First-principles data

| formula | space group | case | theory | remark | result |
|---|---|---|---|---|---|
| BiZr | P2_13, No. 198 | neutral zirconium vacancy (V(Zr)), 32-atom cell | LDA | - | near-Fermi-level density of states (DOS, window half-width ≈ 0.4 eV) 0.613 states/eV per atom |
| AgCu2PS4 | Pmn21 | Sb substituting for S (site 1 of 3), 1 in 16 | PBEsol | - | substitution energy E_sub 2.0 eV |
| (11-20) LaMg2Sn2Zn2 surface | R-3m, No. 166 | 7.0 Å film | HSE06 | doubtful: it includes the strain energy of another functional's geometry | E_surf 0.6 J m⁻² |
| IrO4Ru | Cmmm, No. 65 | - | r2SCAN | - | a-axis lattice constant 6.333 Å; b-axis length 6.341 Å; cell length c 3.137 Å |
| B-type scandia | C2/m, No. 12 | lead substituting for scandium (Pb(Sc)) (site 3 of 3), 1 in 12 | r2SCAN | - | substitution energy E_sub 8.6 eV |
| pentaniobium trisilicide (Nb5Si3) | Fmmm, No. 69 | manganese substituting for niobium (Mn(Nb)) (4-fold site), 1 in 20 | HSE03 | - | near-Fermi-level density of states (DOS, window half-width ≈ 0.4 eV) 0.334 states/eV per atom; near-E_F spin polarization 12.14 %; cell spin magnetic moment 3.175 Bohr magnetons; highest spin moment of any atom 3.620 Bohr magnetons |
| GeSi2 | Fmmm, No. 69 | gallium substituting for germanium (Ga(Ge)) (next to 2 Ge and 2 Si), 1 in 12 | r²SCAN+rVV10 | - | substitution energy E_sub 0.4 eV |
| TaVO5 | P4/n | (100) surface, 3.4 Å film | PBEsol | - | mean nearest-neighbour distance 1.738 Å; distance between the top and bottom atomic planes of the slab 2.490 Å; shortest interatomic distance 1.617 Å |
| (101) CaGaPt2Sn surface | P4/nmm, No. 129 | 7.9 Å film | r2SCAN | - | near-Fermi-level density of states (DOS, window half-width ≈ 0.2 eV) 0.471 states/eV per atom |
| rubidium hexafluorohafnate (Rb2HfF6) | P-3m1, No. 164 | (11-20) surface plane, 6.1 Å film | r2SCAN | - | calculated smallest valence-to-conduction band gap at the same k-point 7.231 eV |
| (100) AuNb2 surface | P4/nmm, No. 129 | 8.4 Å film | HISS+SOC | - | E_vac − E_F 3.7 eV |
| Ta2Ni3 | P4/nmm | (100) surface, 4.7 Å film | HSEsol | - | E_vac − E_F 4.3 eV |
| AgScZn4 | P6_3mc, No. 186 | - | r2SCAN | doubtful | mixing energy relative to ScZn2 and AgZn2 in the P63/mmc structure -7.328 meV atom⁻¹ |
| La4MgZn | P4/mmm, No. 123 | calcium substituting for magnesium (Ca(Mg)), 1 in 4 | HSE06 | - | substitution energy E_sub 0.8 eV |
| Pd13B2 | P-1 | Ga substituting for B, 1 in 4 | r2SCAN | - | substitution energy E_sub 1.0 eV |
| Ag2AsS3 | Imm2, No. 44 | - | PBEsol | - | E_f -0.1 eV/atom |
| (110) CoGa4Rh3 surface | P4/mmm, No. 123 | 4.2 Å film | HSE06 | doubtful: the k-mesh, or the interpolation on it, may be too coarse | E_vac − E_F 4.7 eV |
| AsCoO6Sr | P312, No. 149 | - | HSE06 | - | calculated largest gap near E_F 1.967 eV; calculated energy of the lowest unoccupied state relative to the highest occupied state 1.967 eV; highest spin moment of any atom 1.653 Bohr magnetons |
| Cd7HgSe7Te | Cm, No. 8 | - | ωB97X | - | calculated largest gap near E_F 5.017 eV; calculated energy of the lowest unoccupied state relative to the highest occupied state 5.017 eV |
| CHfN4Zr4 | I4mm, No. 107 | arsenic substituting for nitrogen (As(N)) (site 2 of 4), 1 in 20 | SevenNet-0 (machine-learned potential) | - | substitution energy E_sub 3.9 eV |
| GaNi8Y3 | Cm, No. 8 | - | PBEsol | doubtful: it relaxed to a cell whose proportions differ from the given one's by over 8% | near-Fermi-level density of states (DOS, window half-width ≈ 0.4 eV) 0.767 states/eV per atom |
| Mn2Ag2AsS6 | C2/m | (110) surface, 5.1 Å film | r2SCAN | not the ground state | near-Fermi-level density of states (DOS, window half-width ≈ 0.2 eV) 0.537 states/eV per atom; near-E_F spin polarization 60.56 %; highest spin moment of any atom 3.705 Bohr magnetons |
| TiMoSi | Pnma | (001) surface, 8.0 Å film | r2SCAN | - | E_surf 2.5 J m⁻² |
| (001) FeMn2 surface | C2/c, No. 15 | 7.8 Å film | PBEsol | - | E_surf 3.1 J m⁻² |